Calculated properties

| formula | space group | case | method | remark | E_f [eV atom⁻¹] |
|---|---|---|---|---|---|
| InB2As3 | P63/m | - | DFT (LDA) | doubtful: it includes the strain energy of another functional's geometry | 0.5 |
| tetragonal cesium sodium osmium oxide CsNaOsO4 | I-4 | - | DFT-PBEsol | - | -1.3 |
| ZrRuIr2 | P4/mmm | - | DFT (LDA) | doubtful: it includes the strain energy of another functional's geometry | -0.5 |
| rhombohedral rubidium copper fluoride RbCuF6 | R-3 | - | DFT (LDA) | - | -1.8 |
| tetragonal ErRhIn5 intermetallic | P4/mmm | - | MS1 | doubtful: it includes the strain energy of another functional's geometry | -0.5 |
| monoclinic La2Mn2CSi2 | C2/m | - | DFT (LDA) | doubtful: it includes the strain energy of another functional's geometry | -0.5 |
| cubic CoAl2 intermetallic | Fm-3m | - | DFT (LDA) | - | -0.3 |
| Sr2IrPtSi2 | P-4m2 | - | PET-OMat-S (machine-learned potential) | - | -0.7 |
| tetragonal iron telluride Fe5Te4 | I4/m | - | MACE-MPA-0 (machine-learned potential) | - | 0.0 |
| hexagonal In2CN2O2 | P63/mmc | - | MACE-MPA-0 (machine-learned potential) | - | -0.8 |
| cubic cesium lithium rhodium fluoride Cs2LiRhF6 | Fm-3m | - | DFT (LDA) | - | -2.6 |
| cubic TaWNiAl intermetallic | F-43m | - | PET-OMat-S (machine-learned potential) | - | 0.0 |
| La3Cu2 | I4/mmm | - | SevenNet-l3i5 (machine-learned potential) | doubtful: it relaxed to a cell whose proportions differ from the given one's by over 8% | -0.1 |
| cubic CaPbGe2O6 | Fm-3m | - | RPA@r2SCAN | - | -2.0 |
| tetragonal TaIr intermetallic | P4/nmm | - | DFT-PBEsol | - | -0.4 |
| Ga4SbAs3 | Cm | - | DFT (LDA) | - | -0.2 |
| tetragonal Mn4Al4Si3Ge | I4mm | spin-polarized, FM | DFT-PBEsol | - | -0.3 |
| tetragonal Zr4PtCu intermetallic | I422 | - | DFT-PBEsol | - | -0.5 |
| orthorhombic Ga3AlPBi3 | Pmm2 | - | DFT-r2SCAN | - | -0.1 |
| PbSi7C2 | Cm | - | DFT-PBEsol | - | 0.3 |
| orthorhombic zirconium scandium aluminum arsenide ZrSc5AlAs2 | Amm2 | - | r2SCAN+SOC | doubtful: it includes the strain energy of another functional's geometry | -0.8 |
| rhombohedral Sn5C4O | R-3m | - | MACE-MPA-0 (machine-learned potential) | - | 0.8 |
| TaSe2 | P21/c | - | SevenNet-l3i5 (machine-learned potential) | - | -0.6 |
| trigonal barium antimonate (BaSb2O6) | P-31m | - | DFT-PBEsol | - | -2.0 |